Calculated properties

1. NiAu2InBi (P3m1), on the lattice of PdAu2InBi: r2SCAN+rVV10 density of states within about 0.2 eV of the Fermi level 0.538 states/eV per atom
2. monoclinic MoMn2SeTe5 (Cm): r2SCAN+rVV10 (remark: doubtful) density of states within about 0.2 eV of the Fermi level 0.493 states/eV per atom, spin polarisation near the Fermi level -4.25 %, largest spin moment on one atom 3.646 μB
3. MgCeRu2P2 (P-3m1): LDA density of states within about 0.2 eV of the Fermi level 0.879 states/eV per atom
4. monoclinic Ti2CoS4 (C2/m): WC density of states within about 0.2 eV of the Fermi level 0.609 states/eV per atom
5. MnRhCoGe (F-43m), -2% uniaxial strain along [111]: r2SCAN density of states within about 0.2 eV of the Fermi level 0.261 states/eV per atom, mean Fermi velocity 6.631 10⁵ m/s, spin polarisation near the Fermi level 74.34 %, largest spin moment on one atom 3.585 μB, orbital moment of the most magnetic element 0.016 μB, energy relative to the unstrained cell 4.860 meV/atom
6. Zr2TaMn3 (P4/mmm), +1.6% uniaxial strain along [001]: optPBE-vdW density of states within about 0.2 eV of the Fermi level 0.976 states/eV per atom, largest spin moment on one atom 0.697 μB, energy relative to the unstrained cell 0.249 meV/atom, uniaxial stress, positive in tension 3.988 GPa
7. orthorhombic SnCd2HgS4 (Cmmm), on the lattice of HgPb2SnS4: r2SCAN density of states within about 0.2 eV of the Fermi level 0.180 states/eV per atom
8. UPTe (I4/mmm): MVS density of states within about 0.2 eV of the Fermi level 0.523 states/eV per atom, spin polarisation near the Fermi level 55.70 %, largest spin moment on one atom 1.974 μB; vs expt.: ordered moment = 1.4 μB (UGeTe type, for U)
9. orthorhombic SnCdSSe (Pmm2), at 4 GPa: r2SCAN density of states within about 0.2 eV of the Fermi level 0.208 states/eV per atom
10. hexagonal Co7Hf (P-6m2): r2SCAN density of states within about 0.2 eV of the Fermi level 0.994 states/eV per atom, spin polarisation near the Fermi level -71.64 %, elastic constant C11 160.9 GPa, elastic constant C12 284.2 GPa, elastic constant C13 140.0 GPa, elastic constant C33 274.1 GPa
11. orthorhombic SnCuNiPd (Pmmm), +2.4% shear strain between [001] and [010]: HSE06 density of states within about 0.2 eV of the Fermi level 0.313 states/eV per atom, mean Fermi velocity 7.867 10⁵ m/s, energy relative to the unstrained cell 1.899 meV/atom, shear stress 1.751 GPa
12. trigonal Fe2Si (P-3m1), -1% biaxial strain in the (0001) plane: LDA density of states within about 0.2 eV of the Fermi level 0.651 states/eV per atom, spin polarisation near the Fermi level 37.89 %, largest spin moment on one atom 2.353 μB, magnetocrystalline anisotropy (positive for an easy axis) -0.040 meV/atom, magnetocrystalline anisotropy per volume (positive for an easy axis) -0.638 MJ/m³, orbital moment of the most magnetic element 0.013 μB
13. Heusler Co2MnSi, +1.6% biaxial strain in the (001) plane, other dimensions held: WC density of states within about 0.2 eV of the Fermi level 0.316 states/eV per atom, mean Fermi velocity 4.960 10⁵ m/s, spin polarisation near the Fermi level 99.43 %, largest spin moment on one atom 2.891 μB; vs expt.: unstrained Co2MnSi (Heusler, Fm-3m): ordered moment = 3.57 μB (for Mn)
14. tetragonal Ga2Al4FeSc2 (I4/mmm): vdW-DF-cx density of states within about 0.2 eV of the Fermi level 0.514 states/eV per atom
15. rhombohedral CrMo3N4 (R-3m): r2SCAN (remark: doubtful) density of states within about 0.2 eV of the Fermi level 0.478 states/eV per atom, largest spin moment on one atom 2.801 μB
16. Hf3S4SeTe (P3m1): r2SCAN+D3(BJ) density of states within about 0.2 eV of the Fermi level 0.182 states/eV per atom